First-principles data

formula	symmetry	system	theory	remark	result
VMnRbF₆	P312, #149	on the lattice of KMnVF6	DFT-PBEsol	-	theoretical band gap 0.00 eV
CoPt7	Fm-3m	spins alternating (111) planes	DFT-PBEsol	-	density 20.27 g/cm³; mean distance to the nearest neighbour 2.742 Å
Pb₄Ti₅	I4/mmm, #139	on the lattice of Ti5In4	DFT-PBEsol	-	theoretical band gap 0.00 eV
Cu₂NaRbH₄	F4̄3m, #216	-	PET-OMat-S (machine-learned potential)	-	shear modulus (Hill average) 10.80 GPa; Young's modulus (Hill average) 29.53 GPa; elastic constant C11 45.03 GPa; elastic constant C12 33.07 GPa; elastic constant C44 16.04 GPa; Poisson's ratio (Hill average) 0.367
Pd3PtTe6	R3m	-	DFT-r2SCAN	-	density of states within about 0.2 eV of the Fermi level 0.353 states/eV per atom
Rb₆H₄ClF	C2/m, #12	-	PET-MAD-S 1.6 (machine-learned potential)	-	volume 27.5 Å³/atom
GaAlCu₃NiHf₂	P3m1, #156	+2.25% biaxial strain in the (0001) plane, other dimensions held	DFT-r2SCAN	-	theoretical band gap 0.00 eV
LaScGeN2O2	P3m1	-	MACE-MPA-0 (machine-learned potential)	without LO-TO splitting	highest zone-center phonon 948 cm-1